{"compound": "tau7-Fe2Al3Si3", "method": "DFT-r2SCAN", "mean energy for a set of vacant lattice sites [eV]": 1.08}
{"compound": "C54 TiGe2", "space_group": "Fddd", "method": "DFT-r2SCAN", "mean energy for a set of vacant lattice sites [eV]": 1.66}
{"compound": "NaCl-type PrBi", "method": "r2SCAN+rVV10", "mean energy for a set of vacant lattice sites [eV]": 2.95}
{"compound": "LiYZn17", "space_group": "R3m", "method": "DFT-r2SCAN", "mean energy for a set of vacant lattice sites [eV]": 0.68}
{"compound": "orthorhombic PtSi", "space_group": "Pnma", "method": "DFT-r2SCAN", "mean energy for a set of vacant lattice sites [eV]": 0.37}
{"compound": "Y3Co2Ga9", "space_group": "Immm", "method": "DFT-r2SCAN", "mean energy for a set of vacant lattice sites [eV]": 1.06}
{"compound": "Mn4FeAl5", "space_group": "P4/mmm", "method": "DFT-r2SCAN", "mean energy for a set of vacant lattice sites [eV]": 1.24}
{"compound": "TaMo4", "space_group": "I4/mmm", "method": "DFT-r2SCAN", "mean energy for a set of vacant lattice sites [eV]": 3.78}
{"compound": "CrB-type SrGe", "space_group": "Cmcm", "method": "DFT-r2SCAN", "mean energy for a set of vacant lattice sites [eV]": 1.20}
{"compound": "Mn3Al10", "space_group": "P63/mmc", "method": "DFT-r2SCAN", "mean energy for a set of vacant lattice sites [eV]": 1.21}
{"compound": "SrCu9Ge4", "space_group": "I4/mcm", "method": "DFT-r2SCAN", "mean energy for a set of vacant lattice sites [eV]": 0.41}
{"compound": "La3Ni2Si3", "space_group": "Cmcm", "method": "DFT-r2SCAN", "mean energy for a set of vacant lattice sites [eV]": 1.52}
{"compound": "YMn6Ge6", "space_group": "P6/mmm", "method": "DFT-r2SCAN", "mean energy for a set of vacant lattice sites [eV]": 1.78}
{"compound": "ThTl3", "space_group": "Pm-3m", "method": "DFT-r2SCAN", "mean energy for a set of vacant lattice sites [eV]": 0.98}
{"compound": "YFe3Al2", "space_group": "Cmmm", "method": "DFT-r2SCAN", "mean energy for a set of vacant lattice sites [eV]": 2.03}
{"compound": "Ca2Zn7", "space_group": "R-3m", "method": "DFT-r2SCAN", "mean energy for a set of vacant lattice sites [eV]": 0.75}